Computed values

Q: What does DFT-PBEsol give for the (010) surface of PtAuAg2 [C2/m] (8.5 Å film) (remark: doubtful)?
A: The DOS within ~0.2 eV of E_F is 0.412 states/eV per atom.

Q: What does DFT-PBEsol give for a (10-10) slab of V2RuBaO8 [P-3m1] (14.3-Å-thick slab)?
A: The DOS within ~0.2 eV of E_F is 0.376 states/eV per atom, the spin polarisation of the electronic states near the Fermi level is 9.31 % and the maximum local spin moment is 1.092 μ_B.